Relaxed structures from a DFT study of Mo on Ti's site in SrTiO3 (I4/mcm)

They can include metastable forms and reference structures, such as a clean host or a free molecule. Learned potentials proposed many of the starting structures, and made any amorphous part.

A periodic cell (MoO78Sr26Ti25, charge -1, net moment 3 μB), relaxed in HSE06:
130
Lattice="11.0356 -5.5178 0 8.2767 8.2767 3.913 -2.7588 2.759 11.7386" pbc="T T T"
Sr 2.808 0.001 1.945
Sr 8.308 0.001 1.939
Sr 5.546 2.761 1.93
O 8.246 -2.677 1.976
Sr 11.063 -2.73 1.961
O 5.481 -0.073 1.987
O 11.007 -0.073 1.981
O 2.761 2.851 1.988
O 9.556 -4.214 3.879
Ti 8.325 -2.761 3.909
Ti 5.57 0.01 3.883
Ti 11.073 0.023 3.877
O 4.031 1.305 3.884
O 9.549 1.289 3.889
O 15.066 1.287 3.882
O 1.286 1.449 3.887
O 6.796 1.438 3.881
O 12.31 1.444 3.873
Ti 2.799 2.764 3.872
Ti 8.316 2.779 3.868
Ti 13.823 2.791 3.87
Ti 5.53 5.533 3.868
Ti 11.051 5.544 3.867
O 9.619 6.754 3.866
O 6.759 6.926 3.864
Mo 8.275 8.276 3.917
O 4.177 -1.46 3.991
O 9.701 -1.463 3.978
O 6.93 -1.308 3.984
O 12.454 -1.313 3.976
O 9.721 4.03 3.995
O 4.183 4.05 4.009
O 15.226 4.055 3.982
O 6.95 4.191 3.989
O 12.485 4.191 3.992
Sr 2.795 0.005 5.848
Sr 8.308 -0.006 5.847
Sr 13.814 0.005 5.839
Sr 5.551 2.76 5.842
Sr 11.075 2.76 5.843
Sr 13.827 5.528 5.844
O 8.247 -2.836 5.863
Sr 11.056 -2.753 5.853
O 5.483 0.085 5.891
O 11.027 0.077 5.886
O 2.725 2.688 5.903
O 8.249 2.684 5.902
O 13.783 2.67 5.894
Sr 16.545 2.77 5.87
Sr 8.303 5.497 5.854
O 5.501 5.589 5.907
O 11.028 5.576 5.905
O 8.268 8.183 5.949
Ti 8.309 -2.766 7.833
O 6.796 -1.435 7.766
O 9.571 -1.301 7.756
Ti 5.564 -0.002 7.798
Ti 11.073 -0.012 7.79
Ti 2.81 2.764 7.781
Ti 8.325 2.762 7.782
Ti 13.829 2.76 7.788
O 1.278 4.07 7.8
O 6.798 4.069 7.8
O 12.321 4.06 7.798
O 4.036 4.206 7.798
O 9.555 4.201 7.793
O 15.075 4.197 7.775
Ti 5.563 5.525 7.783
Ti 11.085 5.526 7.784
Ti 8.322 8.277 7.804
O 1.42 1.309 7.913
O 6.935 1.31 7.902
O 12.46 1.308 7.885
O 15.222 1.448 7.902
O 4.172 1.457 7.891
O 9.693 1.45 7.896
O 6.938 6.816 7.923
O 9.709 6.953 7.919
O 8.269 -2.672 9.712
Sr 8.306 0.01 9.749
O 5.484 -0.062 9.793
O 11.021 -0.057 9.791
Sr 2.787 0.006 9.759
Sr 11.069 2.746 9.756
Sr 0.031 2.759 9.752
O 2.739 2.839 9.813
Sr 5.546 2.756 9.754
O 8.258 2.832 9.81
O 13.777 2.828 9.799
O 5.485 5.434 9.817
O 11.021 5.424 9.812
Sr 2.779 5.522 9.757
Sr 8.312 5.515 9.76
Sr 13.834 5.509 9.76
Sr 5.54 8.287 9.771
O 8.266 8.349 9.813
Ti 5.561 0.017 11.723
Ti 11.059 -0.03 11.704
O 4.038 1.318 11.706
O 9.564 1.329 11.712
O 1.3 1.445 11.706
O 6.795 1.48 11.703
O 12.332 1.469 11.691
Ti 13.814 2.736 11.699
Ti 2.802 2.763 11.698
Ti 8.32 2.756 11.698
Ti 5.565 5.511 11.689
Ti 11.076 5.518 11.688
O 4.05 6.832 11.713
O 9.569 6.826 11.693
O 6.801 6.967 11.708
O 12.319 6.965 11.707
Ti 8.322 8.28 11.702
O 9.783 -1.404 11.809
O 6.926 -1.243 11.801
O 4.2 4.061 11.828
O 9.701 4.074 11.818
O 15.215 4.068 11.793
O 1.459 4.231 11.807
O 6.953 4.229 11.81
O 12.466 4.217 11.815
O 6.951 9.72 11.789
O 13.763 2.665 13.713
Sr 11.059 2.764 13.661
Sr 8.31 5.525 13.663
Sr 13.798 5.527 13.653
O 5.503 5.592 13.728
O 11.024 5.588 13.721
O 8.276 8.174 13.711
Sr 5.531 8.266 13.65

A periodic cell (MoO78Sr26Ti25, net moment 2 μB), relaxed in HSE06:
130
Lattice="11.0356 -5.5178 0 8.2767 8.2767 3.913 -2.7588 2.759 11.7386" pbc="T T T"
O 8.298 -2.667 1.937
O 5.537 -0.068 1.927
O 11.058 -0.071 1.923
O 2.798 2.847 1.933
Sr 11.007 -2.745 2.002
Sr 2.748 -0.009 2.003
Sr 8.239 -0.001 1.994
Sr 5.488 2.755 1.992
O 4.113 1.329 3.835
O 9.633 1.33 3.841
O 15.15 1.324 3.844
O 6.874 1.45 3.834
O 12.393 1.452 3.825
O 6.847 6.952 3.835
O 9.623 -4.182 3.872
O 4.227 -1.427 3.944
O 9.746 -1.423 3.944
O 6.981 -1.312 3.945
O 12.506 -1.315 3.934
O 1.361 1.45 3.858
O 9.754 4.091 3.942
O 15.28 4.083 3.942
O 6.996 4.211 3.93
O 12.514 4.209 3.939
Ti 11.015 5.483 3.942
O 9.627 6.829 3.852
Ti 8.224 -2.768 3.952
Ti 5.469 -0.009 3.967
Ti 10.987 -0.006 3.967
Ti 8.229 2.75 3.957
Ti 13.755 2.739 3.958
Ti 2.712 2.753 3.959
O 4.235 4.088 3.955
Ti 5.475 5.504 3.962
O 8.286 -2.825 5.838
O 5.54 0.09 5.836
O 11.076 0.084 5.832
O 2.788 2.698 5.845
O 8.3 2.7 5.836
O 13.819 2.69 5.834
O 11.074 5.589 5.849
Sr 11.004 -2.774 5.889
Sr 2.714 -0.001 5.899
Sr 8.24 0 5.896
Sr 13.764 -0.012 5.905
Sr 5.481 2.757 5.907
Sr 11.003 2.754 5.905
Sr 16.518 2.755 5.904
Sr 8.247 5.502 5.906
Sr 13.76 5.513 5.904
O 5.552 5.585 5.851
O 8.284 8.195 5.938
O 6.861 -1.429 7.731
O 9.629 -1.317 7.723
O 9.636 4.197 7.748
O 15.149 4.201 7.742
Ti 8.23 -2.75 7.844
O 6.988 1.33 7.85
O 9.744 1.433 7.845
O 15.264 1.435 7.845
O 1.351 4.08 7.752
O 6.877 4.083 7.76
O 12.397 4.078 7.758
O 4.114 4.198 7.756
Ti 8.225 8.267 7.83
Ti 5.464 -0.008 7.872
Ti 10.986 -0.006 7.873
O 1.47 1.331 7.866
O 12.504 1.325 7.85
O 4.224 1.44 7.851
Ti 2.716 2.754 7.87
Ti 8.224 2.756 7.874
Ti 13.739 2.752 7.876
Ti 5.469 5.519 7.872
Ti 10.981 5.515 7.864
O 6.975 6.839 7.899
O 9.75 6.946 7.879
O 8.289 -2.667 9.702
O 5.54 -0.064 9.747
O 11.049 -0.079 9.744
O 13.826 2.821 9.747
Sr 2.721 -0.004 9.804
Sr 8.243 0.03 9.794
Sr 0.003 2.75 9.784
O 2.785 2.838 9.755
Sr 5.475 2.759 9.812
O 8.314 2.824 9.75
Sr 11.001 2.764 9.81
O 5.528 5.438 9.762
O 11.069 5.437 9.758
Sr 2.73 5.518 9.811
Sr 8.24 5.524 9.809
Sr 13.755 5.514 9.807
Sr 5.493 8.272 9.8
O 8.317 8.351 9.783
O 12.378 1.435 11.647
Mo 8.272 -2.754 11.737
O 4.102 1.319 11.665
O 9.622 1.302 11.667
O 6.865 1.449 11.657
O 1.341 1.454 11.664
O 4.11 6.833 11.673
O 9.633 6.829 11.674
O 6.867 6.96 11.667
O 12.391 6.959 11.659
O 9.764 -1.442 11.79
O 6.982 -1.286 11.782
Ti 5.462 0.002 11.787
Ti 11.018 0.031 11.789
Ti 2.706 2.756 11.788
Ti 8.22 2.76 11.789
Ti 13.76 2.775 11.788
O 4.231 4.079 11.777
O 9.753 4.075 11.769
O 15.254 4.074 11.756
O 1.469 4.201 11.763
O 6.994 4.198 11.759
O 12.51 4.19 11.763
Ti 5.462 5.51 11.779
Ti 10.977 5.513 11.776
Ti 8.219 8.279 11.75
O 6.982 9.714 11.762
O 13.805 2.678 13.659
Sr 11.005 2.764 13.73
Sr 8.242 5.517 13.716
Sr 13.744 5.519 13.708
O 5.554 5.592 13.666
O 11.078 5.591 13.664
O 8.304 8.209 13.671
Sr 5.496 8.25 13.697

A periodic cell (MoO78Sr26Ti25, charge +1, net moment 1 μB), relaxed in HSE06:
130
Lattice="11.0356 -5.5178 0 8.2767 8.2767 3.913 -2.7588 2.759 11.7386" pbc="T T T"
Sr 8.293 0.007 1.937
Sr 5.541 2.736 1.931
O 8.239 -2.69 2.006
Sr 11.026 -2.731 1.965
O 5.471 -0.065 2.004
O 10.986 -0.068 2.006
Sr 2.803 -0.026 1.963
O 2.718 2.819 2.002
O 9.573 -4.177 3.908
Ti 8.318 -2.761 3.879
Ti 5.563 -0.004 3.881
Ti 11.074 0.001 3.878
O 4.046 1.348 3.909
O 9.569 1.336 3.917
O 15.115 1.35 3.917
O 1.299 1.426 3.895
O 6.803 1.431 3.908
O 12.338 1.411 3.903
Ti 2.74 2.702 3.871
Ti 8.319 2.756 3.874
Ti 13.831 2.762 3.875
Ti 5.471 5.432 3.88
Ti 11.078 5.507 3.875
O 9.586 6.822 3.881
O 6.863 7.001 3.905
Mo 8.264 8.265 3.913
O 4.132 -1.423 3.997
O 9.659 -1.428 4.01
O 6.896 -1.328 4
O 12.419 -1.333 3.991
O 4.157 4.108 4.007
O 9.663 4.083 3.998
O 15.174 4.092 4.009
O 6.913 4.215 3.996
O 12.42 4.174 3.997
Sr 8.302 -0.001 5.847
Sr 11.06 2.758 5.845
Sr 13.813 5.52 5.85
O 8.224 -2.832 5.913
Sr 11.048 -2.761 5.857
Sr 2.782 -0.015 5.86
Sr 13.795 -0.005 5.853
O 5.471 0.065 5.912
O 11.012 0.068 5.922
O 2.71 2.702 5.91
Sr 5.535 2.731 5.856
O 8.232 2.7 5.917
O 13.746 2.682 5.922
Sr 16.527 2.763 5.877
Sr 8.295 5.473 5.87
O 5.511 5.609 5.912
O 11.002 5.57 5.917
O 8.237 8.183 5.93
Ti 8.323 -2.751 7.784
O 6.807 -1.417 7.813
O 9.57 -1.346 7.804
Ti 5.557 -0.004 7.79
Ti 11.076 0.001 7.792
Ti 2.793 2.751 7.781
Ti 8.316 2.754 7.787
Ti 13.829 2.762 7.791
O 1.292 4.098 7.831
O 6.812 4.105 7.824
O 12.33 4.093 7.827
O 4.058 4.184 7.802
O 9.569 4.174 7.825
O 15.086 4.175 7.812
Ti 5.542 5.504 7.783
Ti 11.075 5.514 7.789
Ti 8.288 8.237 7.835
O 1.378 1.333 7.912
O 6.888 1.338 7.911
O 12.408 1.33 7.942
O 4.128 1.427 7.898
O 9.648 1.417 7.91
O 15.175 1.425 7.909
O 6.903 6.86 7.932
O 9.66 6.939 7.919
Sr 8.283 0.024 9.744
Sr 0.034 2.753 9.749
O 8.255 -2.688 9.797
O 5.459 -0.057 9.822
O 10.958 -0.092 9.846
Sr 2.775 0.001 9.758
O 2.724 2.825 9.827
Sr 5.532 2.76 9.756
O 8.24 2.808 9.832
Sr 11.055 2.773 9.752
O 13.766 2.825 9.837
O 5.465 5.448 9.828
O 11 5.441 9.83
Sr 2.789 5.521 9.753
Sr 8.294 5.504 9.77
Sr 13.817 5.525 9.754
Sr 5.537 8.276 9.765
O 8.254 8.342 9.816
Ti 5.521 0.032 11.7
Ti 11.094 0.047 11.706
O 4.046 1.334 11.735
O 9.551 1.304 11.748
O 1.29 1.409 11.728
O 6.799 1.418 11.733
O 12.323 1.409 11.73
Ti 2.78 2.772 11.698
Ti 8.305 2.759 11.701
Ti 13.849 2.784 11.701
Ti 5.551 5.518 11.695
Ti 11.069 5.518 11.695
O 9.571 6.845 11.72
O 4.049 6.856 11.745
O 6.81 6.93 11.721
O 12.328 6.927 11.734
Ti 8.313 8.274 11.718
O 6.891 -1.319 11.809
O 4.121 4.094 11.829
O 9.653 4.075 11.828
O 15.171 4.094 11.838
O 1.348 4.163 11.826
O 6.89 4.173 11.817
O 12.411 4.169 11.828
O 6.9 9.687 11.803
O 9.605 -1.481 11.86
Sr 11.035 2.769 13.677
Sr 8.299 5.511 13.671
Sr 13.778 5.526 13.656
O 5.483 5.575 13.742
O 11.004 5.575 13.743
Sr 5.538 8.246 13.661
O 8.251 8.188 13.723
O 13.762 2.707 13.755

A periodic cell (MoO78Sr26Ti25, charge +2), relaxed in HSE06:
130
Lattice="11.0356 -5.5178 0 8.2767 8.2767 3.913 -2.7588 2.759 11.7386" pbc="T T T"
Sr 8.291 0.019 1.925
Sr 5.539 2.744 1.92
O 8.246 -2.726 1.981
Sr 11.032 -2.721 1.957
O 5.476 -0.061 1.987
O 10.988 -0.051 1.992
Sr 2.8 -0.013 1.969
O 2.727 2.795 1.988
Ti 8.317 -2.76 3.841
O 9.581 -4.179 3.88
Ti 5.564 -0.003 3.861
Ti 11.077 0.001 3.866
O 4.057 1.346 3.911
O 9.577 1.347 3.914
O 15.101 1.342 3.911
O 1.297 1.41 3.874
O 6.813 1.412 3.905
O 12.336 1.409 3.908
Ti 2.759 2.714 3.857
Ti 13.851 2.736 3.867
Ti 8.323 2.755 3.863
Mo 19.295 2.755 3.913
Ti 5.489 5.432 3.863
Ti 11.11 5.475 3.897
O 9.523 6.883 3.896
O 6.845 6.973 3.893
O 4.116 -1.418 3.966
O 6.887 -1.352 3.967
O 9.646 -1.426 3.978
O 12.411 -1.344 3.967
O 4.144 4.104 3.982
O 9.644 4.107 3.969
O 15.184 4.076 3.982
O 6.895 4.194 3.967
O 12.41 4.182 3.968
Sr 11.059 -2.748 5.847
Sr 8.301 0.007 5.827
Sr 13.798 -0.011 5.843
Sr 5.536 2.733 5.841
Sr 11.055 2.741 5.846
O 8.225 8.205 5.84
O 8.235 -2.826 5.9
Sr 2.788 -0.012 5.858
O 5.48 0.028 5.903
O 10.999 0.037 5.91
O 2.706 2.701 5.898
O 8.229 2.713 5.901
O 13.741 2.705 5.903
Sr 16.53 2.751 5.871
Sr 8.284 5.472 5.875
Sr 13.813 5.518 5.853
O 5.496 5.579 5.895
O 10.977 5.568 5.884
Ti 8.311 -2.754 7.728
O 6.822 -1.428 7.832
O 9.571 -1.366 7.828
Ti 5.558 -0.004 7.772
Ti 11.071 0.001 7.781
Ti 2.797 2.757 7.768
Ti 8.313 2.756 7.773
Ti 13.83 2.759 7.776
O 1.303 4.102 7.828
O 6.818 4.109 7.821
O 12.328 4.11 7.815
O 4.064 4.161 7.803
O 9.572 4.165 7.821
O 15.093 4.163 7.812
Ti 5.548 5.508 7.768
Ti 11.072 5.515 7.787
O 1.355 1.334 7.883
O 6.876 1.338 7.886
O 12.392 1.341 7.91
O 4.12 1.4 7.885
O 9.637 1.405 7.883
O 15.156 1.41 7.879
O 6.887 6.868 7.879
O 9.632 6.939 7.864
Ti 8.293 8.259 7.891
Sr 2.776 0.003 9.739
Sr 8.276 0.045 9.727
Sr 0.04 2.765 9.73
Sr 5.525 2.775 9.736
Sr 11.049 2.777 9.738
Sr 2.781 5.529 9.734
Sr 13.806 5.524 9.735
O 5.484 -0.075 9.823
O 10.968 -0.075 9.832
O 2.719 2.792 9.815
O 8.237 2.784 9.817
O 13.765 2.813 9.822
O 5.466 5.465 9.809
Sr 8.289 5.502 9.765
O 10.982 5.474 9.807
Sr 5.525 8.265 9.75
O 8.235 8.331 9.787
O 8.242 -2.703 9.871
Ti 5.47 0.072 11.682
Ti 11.077 0.065 11.689
O 4.058 1.314 11.727
O 9.57 1.309 11.746
O 1.272 1.409 11.726
O 6.817 1.382 11.734
O 12.331 1.401 11.724
Ti 2.746 2.808 11.684
Ti 8.294 2.769 11.687
Ti 13.843 2.783 11.687
Ti 5.545 5.523 11.68
Ti 11.067 5.518 11.69
O 4.055 6.858 11.739
O 6.814 6.916 11.713
O 9.564 6.861 11.73
O 12.33 6.914 11.734
O 9.617 -1.476 11.826
O 6.936 -1.388 11.806
O 4.117 4.085 11.797
O 9.639 4.083 11.796
O 15.161 4.102 11.831
O 1.361 4.154 11.799
O 6.88 4.152 11.788
O 12.394 4.163 11.793
Ti 8.309 8.278 11.756
O 6.871 9.68 11.81
Sr 13.763 5.518 13.641
Sr 5.523 8.228 13.649
O 13.747 2.712 13.736
Sr 11.034 2.764 13.661
Sr 8.295 5.498 13.661
O 5.482 5.554 13.725
O 10.994 5.556 13.729
O 8.219 8.225 13.717

A periodic cell (MoO78Sr26Ti25, charge +2), relaxed in HSE06:
130
Lattice="11.0356 -5.5178 0 8.2767 8.2767 3.913 -2.7588 2.759 11.7386" pbc="T T T"
Sr 8.294 0.022 1.939
Sr 5.542 2.746 1.934
O 8.248 -2.721 1.995
Sr 11.036 -2.719 1.971
O 5.48 -0.061 2.001
O 10.992 -0.051 2.006
Sr 2.804 -0.01 1.983
O 2.73 2.8 2.001
O 9.585 -4.176 3.891
Ti 8.321 -2.757 3.855
Ti 5.568 -0.001 3.875
Ti 11.081 0.003 3.88
O 4.061 1.349 3.923
O 15.106 1.346 3.922
O 1.301 1.412 3.886
O 6.817 1.414 3.918
O 9.581 1.351 3.927
O 12.34 1.411 3.921
Ti 2.763 2.717 3.871
Ti 13.855 2.738 3.881
Ti 8.327 2.757 3.877
Mo 19.299 2.758 3.927
Ti 5.493 5.435 3.878
Ti 11.114 5.478 3.912
O 9.528 6.886 3.907
O 6.849 6.975 3.905
O 4.118 -1.415 3.981
O 6.89 -1.35 3.983
O 9.649 -1.422 3.993
O 12.414 -1.343 3.982
O 4.147 4.107 3.997
O 9.646 4.111 3.984
O 15.186 4.08 3.997
O 6.898 4.196 3.982
O 12.413 4.183 3.984
Sr 8.305 0.009 5.841
O 8.239 -2.826 5.914
Sr 11.063 -2.745 5.861
Sr 2.792 -0.01 5.872
O 5.483 0.032 5.917
O 11.002 0.041 5.924
Sr 13.802 -0.009 5.858
O 2.709 2.701 5.911
Sr 5.54 2.735 5.855
O 8.233 2.714 5.915
Sr 11.059 2.744 5.861
O 13.745 2.705 5.917
Sr 16.534 2.754 5.885
Sr 8.288 5.475 5.89
Sr 13.817 5.521 5.868
O 5.499 5.584 5.909
O 10.98 5.573 5.898
O 8.229 8.204 5.853
Ti 8.315 -2.752 7.742
O 6.826 -1.425 7.844
O 9.575 -1.364 7.84
Ti 5.561 -0.002 7.786
Ti 11.075 0.004 7.795
Ti 2.8 2.759 7.782
Ti 8.317 2.759 7.787
Ti 13.834 2.761 7.79
O 1.307 4.105 7.841
O 6.823 4.112 7.833
O 12.333 4.113 7.826
O 4.068 4.163 7.816
O 9.576 4.166 7.834
O 15.097 4.165 7.825
Ti 5.552 5.511 7.782
Ti 11.076 5.517 7.801
O 1.358 1.337 7.898
O 6.879 1.341 7.901
O 12.395 1.344 7.925
O 4.123 1.402 7.901
O 9.64 1.407 7.898
O 15.159 1.412 7.895
O 6.89 6.872 7.894
O 9.634 6.941 7.88
Ti 8.296 8.261 7.906
Sr 8.28 0.047 9.741
Sr 0.043 2.768 9.744
Sr 5.529 2.778 9.75
Sr 2.785 5.531 9.748
Sr 13.81 5.527 9.75
O 5.488 -0.075 9.837
O 10.971 -0.074 9.846
Sr 2.78 0.005 9.754
O 2.722 2.797 9.829
O 8.24 2.788 9.831
Sr 11.053 2.779 9.752
O 13.768 2.818 9.835
O 5.47 5.466 9.823
Sr 8.293 5.505 9.779
O 10.986 5.474 9.821
Sr 5.529 8.268 9.764
O 8.238 8.337 9.8
O 8.244 -2.698 9.885
Ti 5.474 0.074 11.696
Ti 11.081 0.067 11.703
O 4.062 1.317 11.739
O 1.276 1.41 11.738
O 6.821 1.384 11.746
O 12.335 1.402 11.736
Ti 2.75 2.81 11.698
Ti 8.298 2.771 11.701
Ti 13.847 2.785 11.701
Ti 5.55 5.526 11.694
Ti 11.072 5.52 11.704
O 6.818 6.917 11.725
O 9.568 6.864 11.741
O 12.335 6.916 11.747
O 9.619 -1.472 11.841
O 6.938 -1.386 11.823
O 9.574 1.313 11.758
O 4.12 4.088 11.812
O 9.641 4.087 11.811
O 15.164 4.105 11.846
O 1.363 4.155 11.815
O 6.882 4.154 11.803
O 12.396 4.164 11.809
O 4.059 6.861 11.751
Ti 8.313 8.28 11.772
O 6.874 9.682 11.826
Sr 11.038 2.766 13.675
Sr 8.299 5.501 13.676
Sr 13.767 5.521 13.656
O 5.485 5.558 13.739
O 10.997 5.561 13.742
Sr 5.527 8.231 13.663
O 8.223 8.224 13.731
O 13.751 2.712 13.75

A periodic cell (MoO78Sr26Ti25, net moment 2 μB), relaxed in HSE06:
130
Lattice="11.0356 -5.5178 0 8.2767 8.2767 3.913 -2.7588 2.759 11.7386" pbc="T T T"
Sr 5.534 2.752 1.937
O 8.237 -2.693 1.996
Sr 11.044 -2.734 1.97
O 5.46 -0.076 2.003
O 10.984 -0.077 2.001
Sr 2.795 -0.003 1.96
Sr 8.298 -0.001 1.951
O 2.735 2.837 2.008
O 9.557 -4.198 3.906
Ti 8.32 -2.763 3.917
Ti 5.563 0.003 3.891
Ti 11.078 0.006 3.888
O 4.03 1.326 3.905
O 9.546 1.318 3.909
O 15.07 1.315 3.905
O 1.285 1.441 3.91
O 6.787 1.44 3.897
O 12.308 1.436 3.889
Ti 2.78 2.741 3.88
Ti 8.32 2.757 3.879
Ti 13.834 2.76 3.88
Ti 5.521 5.485 3.878
Ti 11.077 5.514 3.881
O 9.557 6.802 3.886
O 6.776 6.957 3.876
Mo 8.266 8.27 3.93
O 4.147 -1.443 4.009
O 9.672 -1.444 4
O 6.905 -1.314 3.992
O 12.429 -1.318 3.993
O 4.161 4.081 4.021
O 9.674 4.067 4.011
O 15.198 4.062 4.004
O 6.917 4.213 3.999
O 12.437 4.196 4.001
O 8.221 -2.835 5.884
Sr 11.047 -2.756 5.867
Sr 2.784 0.002 5.86
Sr 8.3 -0.008 5.858
Sr 13.809 -0.002 5.856
O 5.471 0.078 5.909
O 11.013 0.077 5.905
O 2.712 2.695 5.92
O 8.224 2.691 5.917
O 13.752 2.677 5.912
Sr 5.538 2.752 5.857
Sr 11.064 2.757 5.855
Sr 16.536 2.766 5.883
Sr 8.297 5.486 5.873
Sr 13.819 5.521 5.863
O 5.491 5.594 5.922
O 11.001 5.58 5.92
O 8.248 8.183 5.965
Ti 8.314 -2.75 7.837
O 6.789 -1.43 7.788
O 9.564 -1.324 7.768
Ti 5.558 0.002 7.803
Ti 11.071 -0.003 7.795
Ti 2.8 2.765 7.791
Ti 8.315 2.761 7.793
Ti 13.824 2.762 7.797
O 1.276 4.081 7.823
O 6.796 4.083 7.824
O 12.315 4.076 7.817
O 4.036 4.19 7.816
O 9.552 4.185 7.816
O 15.069 4.184 7.8
Ti 5.553 5.522 7.794
Ti 11.075 5.524 7.796
Ti 8.31 8.266 7.823
O 1.389 1.315 7.926
O 6.903 1.319 7.919
O 12.425 1.318 7.911
O 4.141 1.436 7.908
O 9.661 1.432 7.906
O 15.188 1.434 7.914
O 6.909 6.833 7.945
O 9.678 6.944 7.935
O 8.256 -2.68 9.729
O 5.463 -0.073 9.818
O 10.986 -0.07 9.816
Sr 2.779 0.003 9.763
Sr 8.292 0.015 9.761
Sr 0.021 2.762 9.764
O 2.721 2.826 9.833
Sr 5.536 2.762 9.763
O 8.24 2.815 9.831
Sr 11.058 2.759 9.76
O 13.753 2.817 9.822
O 5.462 5.432 9.835
O 10.997 5.426 9.831
Sr 2.775 5.528 9.762
Sr 8.299 5.516 9.771
Sr 13.825 5.517 9.768
Sr 5.535 8.29 9.778
O 8.254 8.34 9.829
Ti 5.524 0.033 11.725
Ti 11.063 0.012 11.705
O 4.026 1.307 11.729
O 9.543 1.305 11.738
O 1.259 1.432 11.724
O 6.785 1.424 11.724
O 12.305 1.427 11.711
Ti 2.784 2.777 11.709
Ti 8.31 2.767 11.71
Ti 13.827 2.763 11.708
Ti 5.552 5.523 11.7
Ti 11.07 5.525 11.7
O 4.033 6.83 11.734
O 9.558 6.828 11.723
O 6.793 6.938 11.722
O 12.312 6.942 11.722
Ti 8.316 8.285 11.715
O 9.693 -1.437 11.832
O 6.912 -1.313 11.814
O 4.146 4.063 11.843
O 9.664 4.065 11.834
O 15.178 4.066 11.81
O 1.389 4.191 11.822
O 6.906 4.185 11.825
O 12.425 4.186 11.831
O 6.915 9.697 11.794
O 13.74 2.669 13.734
Sr 11.051 2.761 13.675
Sr 8.3 5.517 13.673
Sr 13.791 5.525 13.663
O 5.482 5.586 13.744
O 11.004 5.583 13.74
O 8.24 8.183 13.73
Sr 5.533 8.26 13.665

A periodic cell (MoO78Sr26Ti25, net moment 2 μB), relaxed in HSE06:
130
Lattice="11.0356 -5.5178 0 8.2767 8.2767 3.913 -2.7588 2.759 11.7386" pbc="T T T"
Mo 0.008 -0.003 0.016
Sr 8.321 0.007 1.949
Sr 5.558 2.758 1.944
O 8.261 -2.684 2.008
Sr 11.077 -2.73 1.97
O 5.504 -0.089 2.013
O 11.019 -0.078 2.01
Sr 2.817 0 1.961
O 2.771 2.851 2.016
O 9.585 -4.197 3.889
Ti 8.334 -2.76 3.888
Ti 5.582 0.002 3.884
Ti 11.093 0.012 3.892
O 4.064 1.321 3.907
O 9.577 1.315 3.909
O 15.081 1.312 3.903
O 1.307 1.429 3.903
O 6.825 1.413 3.907
O 12.331 1.432 3.904
Ti 2.816 2.759 3.885
Ti 8.335 2.767 3.884
Ti 13.856 2.759 3.886
Ti 5.556 5.507 3.884
Ti 11.099 5.515 3.892
O 9.601 6.825 3.901
O 6.782 6.907 3.88
O 4.16 -1.437 4.016
O 9.686 -1.444 4.013
O 6.923 -1.338 4.021
O 12.445 -1.331 4.012
O 4.168 4.072 4.04
O 9.693 4.066 4.022
O 15.211 4.072 4.016
O 6.925 4.171 4.015
O 12.45 4.193 4.02
O 8.265 -2.849 5.917
Sr 11.075 -2.749 5.865
Sr 2.81 -0.004 5.864
Sr 8.324 -0.006 5.855
Sr 13.829 -0.003 5.861
O 5.497 0.075 5.926
O 11.026 0.076 5.917
O 2.739 2.669 5.931
O 8.257 2.679 5.926
O 13.783 2.679 5.919
Sr 5.563 2.756 5.857
Sr 11.084 2.751 5.862
Sr 16.559 2.76 5.885
Sr 8.316 5.486 5.877
Sr 13.838 5.517 5.861
O 5.501 5.592 5.928
O 11.01 5.599 5.921
O 8.268 8.187 5.926
Ti 8.323 -2.773 7.8
O 6.829 -1.427 7.812
O 9.594 -1.328 7.799
Ti 5.576 -0.003 7.794
Ti 11.087 -0.012 7.803
Ti 13.846 2.75 7.803
Ti 2.821 2.759 7.795
Ti 8.337 2.756 7.798
O 1.313 4.09 7.82
O 6.826 4.089 7.819
O 12.34 4.092 7.814
O 4.067 4.178 7.822
O 9.58 4.185 7.818
O 15.104 4.178 7.811
Ti 5.578 5.518 7.797
Ti 11.099 5.516 7.802
Ti 8.335 8.278 7.844
O 1.399 1.328 7.94
O 6.922 1.326 7.934
O 12.444 1.332 7.914
O 4.164 1.423 7.939
O 9.682 1.429 7.927
O 15.201 1.427 7.926
O 6.922 6.841 7.939
O 9.676 6.951 7.929
O 8.266 -2.66 9.809
O 5.519 -0.094 9.845
O 11.039 -0.064 9.821
Sr 2.8 0.002 9.769
Sr 8.316 0.013 9.757
Sr 11.08 2.745 9.773
Sr 0.04 2.761 9.766
O 2.747 2.832 9.841
Sr 5.557 2.764 9.766
O 8.262 2.833 9.837
O 13.781 2.837 9.827
O 5.497 5.434 9.838
O 11.015 5.443 9.834
Sr 2.788 5.521 9.769
Sr 8.32 5.51 9.777
Sr 13.842 5.506 9.77
Sr 5.547 8.274 9.778
O 8.258 8.366 9.83
Ti 5.545 0.034 11.712
Ti 11.066 -0.021 11.713
O 4.08 1.316 11.728
O 9.6 1.348 11.733
O 1.321 1.425 11.733
O 6.829 1.439 11.732
O 12.359 1.443 11.715
Ti 13.832 2.732 11.714
Ti 2.801 2.78 11.708
Ti 8.331 2.759 11.711
Ti 5.577 5.511 11.706
Ti 11.092 5.511 11.709
O 4.073 6.847 11.731
O 6.826 6.948 11.728
O 9.583 6.858 11.727
O 12.345 6.944 11.739
Ti 8.336 8.275 11.727
O 9.772 -1.388 11.838
O 4.191 4.069 11.848
O 9.684 4.097 11.842
O 15.2 4.086 11.838
O 1.456 4.202 11.84
O 6.939 4.2 11.839
O 12.443 4.197 11.837
O 6.943 -1.31 11.863
O 6.922 9.708 11.853
O 13.759 2.659 13.74
Sr 11.072 2.755 13.673
Sr 8.321 5.514 13.683
Sr 13.812 5.511 13.66
O 11.018 5.597 13.748
Sr 5.546 8.258 13.669
O 5.506 5.592 13.751
O 8.258 8.193 13.75
